Simulation summary

H-covered Si(001)-2×1, strained by −1.5% in its plane, neutral Sb atom on Si's site, 2.29 nm² cell
functional: r2SCAN+rVV10
remark: a state is metallic, and so sensitive to the k-mesh
mean length of the Sb atom's bonds to the host (in the top atomic layer): 2.59 Å
mean length of the Sb atom's bonds to the host (in the third atomic layer (between the dimer rows)): 2.57 Å
mean length of the Sb atom's bonds to the host (in the third atomic layer (under a dimer row)): 2.54 Å
mean length of the Sb atom's bonds to the host (in the fourth atomic layer (between the dimer rows)): 2.57 Å
mean length of the Sb atom's bonds to the host (in the fourth atomic layer (under a dimer row)): 2.52 Å
mean length of the Sb atom's bonds to the host (in the sixth atomic layer): 2.54 Å